Crystal & System & Theory & Remark & EB(O 1s) − ⟨EB(O 1s, defect-free film)⟩ [eV] \\
\hline
amorphous form of InGaZnO4 & O atom (neighbours Ga at 1.87 Å (which has 4 O), Zn at 1.90 Å (3 O), Zn at 1.99 Å (4 O), In at 2.36 Å (5 O); 2.94 Å from the defect) at an O vacancy (charge +2; the missing O was bonded to 1 Ga and 2 Zn; nearest metals Zn at 2.6 Å, Zn at 2.8 Å, Zn at 2.9 Å, Ga at 2.9 Å and Ga at 3.5 Å) & LAK ΔSCF on r²SCAN geometries & not checked against measurements; a learned potential made the glass; without the cell's charged background, about 0.2 eV higher per unit of positive charge & 0.85 \\
amorphous phase of In-Ga-Zn-O with 3:1:2 cation stoichiometry & O atom (neighbours In at 2.08 Å (which has 5 O), In at 2.11 Å (4 O), In at 2.15 Å (5 O); 2.4 Å from the defect) at an O vacancy (charge 0; the missing O was bonded to 4 In; nearest metals In at 1.7 Å, In at 2.1 Å, In at 2.2 Å, In at 2.4 Å and Ga at 3.4 Å) & r²SCAN ΔSCF & not checked against measurements; a learned potential made the glass; includes a lasting rearrangement of the glass & -0.52 \\